* Ga3AsTe2Se in Cm: HSE06 + spin-orbit coupling intrinsic carrier concentration at 900 K 1.2e+16 cm^-3
* SnZnAs2 in P-4m2: r2SCAN + spin-orbit coupling (remark: The undoped crystal's own electrons and holes change the coefficient by 10 μV/K or more up to 10¹⁸ per cm³ at 300 K, up to 10¹⁹ at 600 K and up to 10²⁰ at 900 K, and the second set's often at heavier doping and lower temperature too. Those values, of which some even have their sign reversed, hang on the gap, and on giving electrons and holes the same relaxation time. r2SCAN usually makes a gap too narrow. HSE06 gives these bands a gap of 0.42 eV) intrinsic carrier concentration at 300 K 1e+17 cm^-3, intrinsic carrier concentration at 600 K 1.8e+18 cm^-3, intrinsic carrier concentration at 900 K 7.7e+18 cm^-3
* proustite (Ag3AsS3): r2SCAN + spin-orbit coupling intrinsic carrier concentration at 900 K 2.5e+16 cm^-3
* NbBr4 in C2/m: r2SCAN + spin-orbit coupling (remark: The undoped crystal's own electrons and holes change the coefficient by 10 μV/K or more up to 10¹⁸ per cm³ at 600 K and up to 10¹⁹ at 900 K, and the second set's often at heavier doping and lower temperature too. Those values, of which some even have their sign reversed, hang on the gap, and on giving electrons and holes the same relaxation time. r2SCAN usually makes a gap too narrow. HSE06 gives these bands a gap of 1.75 eV; The holes are so heavy that they may hop rather than move in bands, which the calculation assumes) intrinsic carrier concentration at 600 K 4.2e+16 cm^-3, intrinsic carrier concentration at 900 K 2e+18 cm^-3
* Ba3V2S8 in R-3m: r2SCAN + spin-orbit coupling intrinsic carrier concentration at 900 K 6e+16 cm^-3
* chalcopyrite ZnSiAs2 in I-42d: HSE06 + spin-orbit coupling intrinsic carrier concentration at 900 K 1.4e+15 cm^-3
* antiperovskite BiMg3N: r2SCAN + spin-orbit coupling (remark: The undoped crystal's own electrons and holes change the coefficient by 10 μV/K or more up to 10¹⁸ per cm³ at 900 K, and the second set's often at heavier doping and lower temperature too. Those values hang on the gap, and on giving electrons and holes the same relaxation time. r2SCAN usually makes a gap too narrow. HSE06 gives these bands a gap of 0.80 eV) intrinsic carrier concentration at 600 K 2.6e+16 cm^-3, intrinsic carrier concentration at 900 K 5.2e+17 cm^-3
* PbCa3H2 in Cmcm: HSE06 + spin-orbit coupling intrinsic carrier concentration at 300 K 4.8e+16 cm^-3, intrinsic carrier concentration at 600 K 1.9e+18 cm^-3, intrinsic carrier concentration at 900 K 9.7e+18 cm^-3
* Al2GaSb3 in Cc: HSE06 + spin-orbit coupling intrinsic carrier concentration at 900 K 1.9e+16 cm^-3
* ZnBa2AsN in P2_1/m: r2SCAN + spin-orbit coupling (remark: The undoped crystal's own electrons and holes change the coefficient by 10 μV/K or more up to 10¹⁸ per cm³ at 900 K, and the second set's often at heavier doping and lower temperature too. Those values hang on the gap, and on giving electrons and holes the same relaxation time. r2SCAN usually makes a gap too narrow. HSE06 gives these bands a gap of 1.31 eV) intrinsic carrier concentration at 600 K 2.6e+16 cm^-3, intrinsic carrier concentration at 900 K 8.1e+17 cm^-3
* SnPb3Te4 in Pm-3m: HSE06 + spin-orbit coupling intrinsic carrier concentration at 300 K 4.1e+18 cm^-3, intrinsic carrier concentration at 600 K 9.2e+18 cm^-3, intrinsic carrier concentration at 900 K 1.9e+19 cm^-3
* BiSe2 in C2/m: r2SCAN + spin-orbit coupling (remark: The undoped crystal's own electrons and holes change the coefficient by 10 μV/K or more up to 10¹⁸ per cm³ at 600 K and up to 10¹⁹ at 900 K, and the second set's often at heavier doping and lower temperature too. Those values hang on the gap, and on giving electrons and holes the same relaxation time. r2SCAN usually makes a gap too narrow. HSE06 gives these bands a gap of 0.99 eV) intrinsic carrier concentration at 600 K 5.9e+16 cm^-3, intrinsic carrier concentration at 900 K 1.7e+18 cm^-3
* Bi6GeTe10 in R-3m: r2SCAN + spin-orbit coupling (remark: The undoped crystal's own electrons and holes change the coefficient by 10 μV/K or more up to 10¹⁹ per cm³ at 300 K, up to 10²⁰ at 600 K and up to 10²⁰ at 900 K, and the second set's often at heavier doping and lower temperature too. Those values, of which some even have their sign reversed, hang on the gap, and on giving electrons and holes the same relaxation time. r2SCAN usually makes a gap too narrow. HSE06 gives these bands a gap of 0.02 eV) intrinsic carrier concentration at 300 K 2.1e+18 cm^-3, intrinsic carrier concentration at 600 K 1.4e+19 cm^-3, intrinsic carrier concentration at 900 K 4.2e+19 cm^-3
* BiAgSCl2 in Cmcm: HSE06 + spin-orbit coupling intrinsic carrier concentration at 900 K 1.1e+16 cm^-3
* Sr3PN in Pm-3m: r2SCAN + spin-orbit coupling (remark: The undoped crystal's own electrons and holes change the coefficient by 10 μV/K or more up to 10¹⁸ per cm³ at 900 K, and the second set's often at heavier doping and lower temperature too. Those values hang on the gap, and on giving electrons and holes the same relaxation time. r2SCAN usually makes a gap too narrow. HSE06 gives these bands a gap of 1.29 eV) intrinsic carrier concentration at 600 K 2.5e+16 cm^-3, intrinsic carrier concentration at 900 K 6.5e+17 cm^-3
* Pt4SrAs6 in C2/c: HSE06 + spin-orbit coupling intrinsic carrier concentration at 300 K 9.4e+14 cm^-3, intrinsic carrier concentration at 600 K 3.8e+17 cm^-3, intrinsic carrier concentration at 900 K 4e+18 cm^-3